DFT results

crystal  system  method  remark  result
a-InGaZnO4  O atom (bonded to 1 Ga and 2 Zn at 1.80 to 1.98 Å), defect-free, quenched sample 8  HSE06 on r²SCAN geometries  such values missed their lab check; a learned potential made the glass  quadrupole coupling C_Q of ¹⁷O 4.74 MHz
alpha-quartz SiO2  O_i-Ge_Si associate, charge -1, C1 symmetry  r2SCAN meta-GGA  -  bond length O-Si (at the defect) 1.798 Å; net spin moment 1 μB
m-HfO2  point defect Co_Hf, charge -2, spin 3/2, about C1 symmetry, nucleus: Hf with 7 O at 1.97 to 2.29 Å, 3.84 Å from the atom with the most spin  HSE06 hybrid DFT  hardly checked against measurements for such a metal; the isotropic part lacks core polarization  principal ¹⁷⁷Hf hyperfine value (smallest in size) 2.69 MHz; principal ¹⁷⁷Hf hyperfine value (middle in size) 2.80 MHz; principal ¹⁷⁷Hf hyperfine value (largest in size) 3.24 MHz